Simulation summary

r2SCAN+rVV10 gives polar orthorhombic (Pca21) ZrO2 with uncompensated vacancies on 3.12% of the O sites ((001) film at -2% biaxial strain, Zr32O62 cell, uniform polarization reversal with oxygen crossing the cation planes, through Pbcm) a mean travel of the anions relative to the cations of 0.686 Å and an effective charge of an anion over its travel of -1.96 e.
r²SCAN gives an In atom (neighbours O at 2.08, 2.12, 2.13, 2.15, 2.22 and 2.25 Å; nearest metal Ga at 2.93 Å; 6.33 Å from the defect) at an O vacancy holding one H (charge 0; as H on metal; the missing O was bonded to 1 In and 2 Ga; nearest metals Ga at 1.8 Å, Ga at 2.2 Å, In at 2.4 Å, In at 3.2 Å and In at 3.7 Å) in non-crystalline InGaZnO4 formed by cooling at 3 kelvin per picosecond (remark: a learned potential made the glass; it may ionize in a larger cell; this form is never the stable one in HSE06) a net s spin on the atom (in its PAW sphere) of 0.005 electrons, a net p spin on the atom (in its PAW sphere) of 0.001 electrons and a net d spin on the atom (in its PAW sphere) of 0.000 electrons.
PBEsol on HSE06 geometries gives a substitutional Ir impurity at the Ga site in hexagonal gallium mononitride (+1 charge state, S = 1/2, symmetry close to Cs) a net spin on all the Ga atoms of 0.08 electrons, a net spin on all the Ir atoms of 0.51 electrons and a net spin on all the N atoms of 0.41 electrons.
HSE predicts that In on Zr's site in monoclinic ZrO2 (P21/c) (charge 0, spin 1/2, about C1 symmetry, nucleus: Zr with 7 O at 2.09 to 2.20 Å, 2.09 Å from the atom with the most spin) (remark: a lower, rearranged state exists; the isotropic part is numerically unsure by about 3 MHz; the isotropic part lacks core polarization) has a principal ⁹¹Zr hyperfine value (smallest in size) of 11.4 MHz, a principal ⁹¹Zr hyperfine value (middle in size) of 12.9 MHz and a principal ⁹¹Zr hyperfine value (largest in size) of 13.7 MHz.
r2SCAN+rVV10 predicts that antipolar orthorhombic (Pbca) Hf0.5Zr0.5O2 doped with 6.25 cat.% Na, charge-compensated by oxygen vacancies on 4.69% of the O sites (zero external stress, random alloy modelled by one Hf15Zr15Na2O61 SQS) (remark: not checked against measurements) has a shortest edge of the pseudocubic cell of 5.010 Å, a middle edge of the pseudocubic cell of 5.114 Å and a longest edge of the pseudocubic cell of 5.230 Å.
HSE06 on r2SCAN geometries gives an O atom (bonded to 3 In at 2.07 to 2.15 Å) in amorphous In-Ga-Zn oxide (In:Ga:Zn = 10:1:1) (defect-free, quenched sample 7) (remark: such values missed their lab check; a learned potential made the glass) a quadrupole coupling C_Q of ¹⁷O of 5.91 MHz.
r²SCAN gives Si on C's site next to vanadium (V, which isn't a vacancy) on Si's site in 4H-SiC (P63mc) (in its lowest form at each charge) (remark: not checked against measurements) a lowest principal value of the elastic dipole (positive if it expands the crystal) (charge 0) of 13.7 eV, a middle principal value of the elastic dipole (positive if it expands the crystal) (charge 0) of 28.8 eV and a highest principal value of the elastic dipole (positive if it expands the crystal) (charge 0) of 29.0 eV.
HSE06 on r2SCAN+rVV10 geometries gives tetragonal (P42/nmc) Hf0.5Zr0.5O2 with Al on 3.12% of the cation sites, Gd on 3.12% of the cation sites and compensating vacancies on 1.56% of the O sites (stress-free, one quasi-random Hf15Zr15AlGdO63 cell) (remark: the same calculation in r2SCAN+rVV10 missed its lab check) an energy relative to the polar Pca21 phase of 13.5 meV per formula unit.
LAK ΔSCF on r2SCAN geometries gives an O atom (of a hydroxyl; neighbours Ga at 1.96 Å (which has 5 O), In at 2.26 Å (6 O), In at 2.26 Å (6 O); H at 1.004 Å; 1.0 Å from the defect) at interstitial H (charge +1; as a hydroxyl; nearest metals Ga at 2.5 Å, Ga at 2.5 Å, Zn at 2.6 Å, In at 2.7 Å and In at 2.7 Å) in a-In–Ga–Zn–O with cation ratio In:Ga:Zn = 2:1:2 (remark: a learned potential made the glass; includes a lasting rearrangement of the glass; without the cell's charged background, about 0.2 eV higher per unit of positive charge) a core-level O 1s binding-energy shift (relative to its element's mean in the defect-free film) of 1.80 eV.
r2SCAN+rVV10 + harmonic transition-state theory on rescaled r2SCAN geometries and vibrations predicts that O_{i} diffusion in cubic nickel disilicide (Fm-3m, no. 225) (remark: not checked against measurements) has a log10 of the diffusivity in m²/s (100 °C) of -18.9, a log10 of the diffusivity in m²/s (400 °C) of -13.4, a log10 of the diffusivity in m²/s (800 °C) of -10.9, an activation energy of diffusion (Arrhenius slope at 400 °C) of 0.92 eV and a log10 of the diffusion prefactor D0 in m²/s (400 °C) of -6.6.
HISS predicts that a substitutional As dopant next to interstitial Cl in c-elemental silicon (total magnetic moment 0 μB for q = +2 and 1 μB for q = +1) (remark: one charge is never the lowest (negative U); the pair isn't bound at some charges; such values missed their lab check) has a relaxation energy (charge +2, from the geometry of charge +1) of 0.32 eV, a Huang Rhys factor (charge +2, from the geometry of charge +1) of 12, an effective phonon energy (charge +2, along the +2/+1 configuration coordinate) of 27 meV, a relaxation energy (charge +1, from the geometry of charge +2) of 0.20 eV, a Huang Rhys factor (charge +1, from the geometry of charge +2) of 9.6 and an effective phonon energy (charge +1, along the +2/+1 configuration coordinate) of 20 meV.
HISS gives Si-on-Ga substitution near the Si3N4/polar Al0.25Ga0.75N interfaces (in Al0.25Ga0.75N, 3.2 Å from the metal-polar Al0.25Ga0.75N(0001)/Si3N4 interface (no. 1)) (remark: one site in one model; shallow levels aren't counted) a stable charge with the Fermi level at the VBM of Al0.25Ga0.75N of 1 e and a stable charge with the Fermi level at the CBM of Al0.25Ga0.75N of -1 e.
r2SCAN+rVV10 predicts that one Ne atom in a-MgSiO3 (guest stationary in the most stable position of one cell, its centre 2.51 Å from the nearest atom of the empty glass, nearest guest–host pair Ne–O at 2.68 Å) (remark: a learned potential made the glass) has a harmonic wavenumber of the guest with the glass held still (highest mode) of 160 cm-1, a harmonic wavenumber of the guest with the glass held still (2nd highest mode) of 110 cm-1 and a harmonic wavenumber of the guest with the glass held still (3rd highest mode) of 60 cm-1.
RPBE + transition-state theory with a kT/h prefactor gives an O vacancy near the SiO2/Al0.25Ga0.75N interface, polar faces of Al0.25Ga0.75N (3.0 Å into the amorphous SiO2 from interface 1, the metal face, (0001), of Al0.25Ga0.75N against SiO2, total charge 0, reaction: Si-Si + a free H atom → Si• + H-Si, or a bridge of H) (remark: one path at one site in one model; not checked against measurements) a log10 of the zero-point-corrected forward rate per second (at 125 °C) of 9.3, a log10 of the zero-point-corrected forward rate per second (at 400 °C) of 11.0, a log10 of the zero-point-corrected reverse rate per second (at 125 °C) of 3.1 and a log10 of the zero-point-corrected reverse rate per second (at 400 °C) of 7.3.
RPBE on r2SCAN+rVV10 geometries predicts that an MFM capacitor at V = 0 (film: Pca21 Hf0.5Zr0.5O2 (001), both electrodes: W (110)) (8 cation planes thick, ordered alloy, bcc W strained to fit the film, abrupt single-domain model, polarization counted from cubic fluorite, with Ti in place of the metal of the electrode's first plane at its top interface, at the top electrode) (remark: the same calculation in r2SCAN+rVV10 missed its lab check; a band edge is near the Fermi level in r2SCAN+rVV10, so carriers may spill into the film; electrons in the film probably pin an interface's barrier; includes any change in the interface's bonding) has a change in the electron barrier on polarization switching (pointing away from the electrode minus toward it) of 0.76 eV.
r2SCAN+rVV10 gives the reaction AsH2* → AsH* + H* (decomposition of an adsorbed fragment; the group's H moves to a surface P atom that is three or more bonds from its site) at two bonded surface atoms (In-AsH2 and P-H) on otherwise clean InP(110) surface (1.47 nm² surface cell) a H-P distance at the transition state (a bond that the reaction forms) of 1.72 Å, a As-H distance at the transition state (a bond that the reaction breaks) of 1.82 Å and a lower bound on the transition state's imaginary frequency of 679 cm-1.